Computed values

Q: What does DD-r²SCAN give for La on Hf's site next to Zr on Hf's site in monoclinic HfO2 (P21/c) (net spin 3 μB at charge +2 and 2 μB at charge +1) (remark: the host itself traps this carrier about as well)?
A: The transition level above valence band (+2/+1) is 0.72 eV and the transition level below conduction band (+2/+1) is 5.86 eV.

Q: What does DD-r²SCAN give for a titanium atom occupying a hafnium lattice site next to a lanthanum atom occupying a hafnium lattice site (Ti(Hf)–La(Hf)) in ordered Hf₀.₅Zr₀.₅O₂ (Pc, #7) (atomically ordered alloy, global-minimum geometry for each charge state q) (remark: the pair may not be bound; not checked against measurements)?
A: The transition level above valence band (-1/-2) is 4.33 eV, the pressure coefficient of the transition level's height above the valence band (-1/-2) is 20 meV/GPa and the pressure coefficient of the transition level's depth below the conduction band (-1/-2) is -6 meV/GPa.

Task: estimate the HISS result for a nitrogen interstitial next to a scandium atom occupying a gallium lattice site (Nᵢ–Sc(Ga)) in wurtzite gallium nitride (P6₃mc, #186) (M_tot = 1 μ_B at q = +2, M_tot = 2 μ_B at q = +1) (remark: this method missed its lab check).
Answer: transition level above valence band (+2/+1) 0.75 eV and transition level below conduction band (+2/+1) 3.31 eV

Q: What does HSE06 hybrid DFT give for a substitutional zinc dopant next to a substitutional zinc dopant (Zn(Si)–Zn(Si)) in diamond cubic silicon (lowest-energy structure taken separately for each charge)?
A: The transition level above valence band (-1/-2) is 0.58 eV, the pressure coefficient of the transition level's height above the valence band (-1/-2) is 3 meV/GPa and the pressure coefficient of the transition level's depth below the conduction band (-1/-2) is -20 meV/GPa.

Q: What does DD-RSH-CAM give for an iron atom occupying an yttrium lattice site (Fe(Y)) in rhombohedral yttrium oxyfluoride (R3̄m, #166) (remark: less sure for a partly filled d or f shell; the carriers may be the host's own; a charge may not be stable; the host's gap may be too wide; this method missed its lab check)?
A: The transition level above valence band (+3/+2) is 1.26 eV, the transition level below conduction band (+3/+2) is 7.26 eV, the transition level above valence band (-2/-3) is 7.97 eV and the transition level below conduction band (-2/-3) is 0.55 eV.

Q: What does HSE06 hybrid DFT give for a zinc atom occupying an aluminum lattice site next to a carbon atom occupying an aluminum lattice site (Zn(Al)–C(Al)) in α-alumina (lowest-energy structure taken separately for each charge) (remark: not checked against measurements)?
A: The transition level above valence band (0/-1) is 5.18 eV, the pressure coefficient of the transition level's height above the valence band (0/-1) is -8 meV/GPa and the pressure coefficient of the transition level's depth below the conduction band (0/-1) is 59 meV/GPa.